Computed values

## Pt5Zn3 (Cmmm), neutral Pt-site vacancy
r²SCAN results
net magnetic moment of the vacancy supercell relative to the pristine supercell: 0.00 Bohr magnetons

## ZnRhF7 (Imma), (001) surface
r²SCAN results
semi-local DFT ionization potential (IP): 8.92 eV
semilocal EA: 8.46 eV

## chalcopyrite ZnGeP2 (I-42d), start: r²SCAN
G0W0@r2SCAN results
minimum direct G0W0 band gap (r2SCAN starting point): 2.08 eV
G₀W₀/r²SCAN gap difference Eg(direct) − Eg(fundamental): 0.08 eV
observed: smallest direct gap 2.34 eV (300 K, reflectance spectra)

## titanium oxynitrate (I212121)
r2SCAN+U+rVV10 results
net magnetization: 0.00 μB/atom

## Sr23SiO24 (Cm)
r²SCAN results
formation energy from the elements: -2.89 eV atom⁻¹

## InSnI3 (Pnma)
r2SCAN+rVV10 results
K0: 14 GPa

## MnP-type nickel monosilicide, (011) surface, spin-restricted
GGA-PBEsol results
γ_surf: 1.89 J/m2

## ScMgTi2Al3 (P-6m2)
r²SCAN results
crystal density: 3.23 g/cm^3
cohesion energy: 3.96 eV atom⁻¹
total density of states (TDOS) at EF: 0.649 per eV per atom

## CaLaAl3S7 (P21)
HSE results
average volume per atom: 23.7 Å³/atom

## Ti3Re2O10 (P42/mnm)
r2SCAN+U results
crystal density: 6.97 g/cm^3
energy above the convex hull of competing phases: 68 meV atom⁻¹

## CsHf3Sn2Bi3 (P6/mmm), (0001) surface
r2SCAN+rVV10 results
γ_surf: 0.25 J/m2

## Sm2Mg2NiCuBi4 (R3m)
HSE06+D3 results
remark: 4f levels left out
calculated band gap: 0.00 eV

## tin(IV) sulfide (I-42d)
r2SCAN+rVV10 results
G: 11 GPa
modulus of elasticity: 28 GPa

## MnCo5Pt4 (C2)
r²SCAN results
K0: 209 GPa

## TiNi6Pt4ZnAl8 (I-4)
r²SCAN results
K0: 185 GPa

## YAlS3 (Pnma), Mg substitutional on Al
the study of a defect (r2SCAN, against HSE06's band edges) results
defect formation energy for a midgap Fermi level, minimized over the allowed atomic chemical potentials: -0.27 eV

## Mg9Co3Ga4O9 (P4/mmm)
r²SCAN results
average volume per atom: 10.3 Å³/atom

## Ga6SnO10F2 (Cm)
G0W0@r2SCAN (with r2SCAN's spin-orbit coupling added) results
calculated direct QP gap (G₀W₀+SOC): 4.65 eV
calculated Eg,dir − Eg (G0W0+SOC): 0.04 eV

## Ba24Ca47Si3P46 (P31m)
LAK results
crystal density: 2.96 g/cm^3
energy above the convex hull of competing phases: 35 meV atom⁻¹

## NaZnAl13Te20 (P1), neutral Al vacancy
r²SCAN results
net magnetic moment of the vacancy supercell relative to the pristine supercell: 1 Bohr magnetons

## Ag8MgAl7O16 (R-3m)
r²SCAN results
average volume per atom: 11.1 Å³/atom

## Bi4Nb10WTcO36 (P-1)
r²SCAN results
largest site-resolved magnetic moment: 1.57 Bohr magnetons
saturation magnetization: 0.00 T
min(E_non-FM) − EFM: -25 meV per magnetic atom

## SnGe2O6 (P42/mnm), (101) surface
r²SCAN results
ionization potential: 8.20 eV

## LiW3Si6 (P4/nmm)
r2SCAN+rVV10 results
remark: the magnetic order is undecided
largest site-resolved magnetic moment: 0.26 Bohr magnetons
saturation magnetization: 0.00 T
absolute spin polarisation at the Fermi level: 0.00 %
min(E_non-FM) − EFM: -3 meV per magnetic atom